Calculated properties

## 4H-silicon carbide, vanadium at the carbon position, polytype 4H, site C(k), defect charge +3, V relaxed off-site (akin to interstitial + adjacent vacancy), scattering by free carriers excluded, direction-averaged
r2SCAN + T-matrix and Boltzmann transport results
remark: this method missed its lab check on dopants that give free carriers; the defect's scattering is probably a little low
lattice thermal conductivity at 300 K (1e17 defects/cm³): 426 W/(m K)
lattice thermal conductivity at 300 K (1e18 defects/cm³): 403 W/(m K)
lattice thermal conductivity at 300 K (1e19 defects/cm³): 300 W/(m K)
lattice thermal conductivity at 300 K (1e20 defects/cm³): 148 W/(m K)